Calculations on In2AsSb (P4/nmm) with PET-OMat-S (machine-learned potential) yield a formation energy per atom of 0.00 eV/atom.